DFT results

| compound | method | remark | result |
|---|---|---|---|
| P41212 SiO2(100) on Fm-3m Rh(111) | r2SCAN+rVV10 | this method missed its lab check | out-of-plane electronic dielectric constant of the film 2.27 |
| TaAs2(10-1) [C2/m] on HfSiO4(101) [I41/amd] | r2SCAN+rVV10 | - | minimum atom–atom distance between film and substrate 2.73 angstrom; interface dipole potential 0.31 eV |